Pd₂AgAu (101̄7) surface (space group R3m) by r²SCAN => E_surf 1.28 J m-2
K₂Zn₃SiP₄ (space group Ibam) by HSE06 => magnetic moment per atom 0.00 μB per atom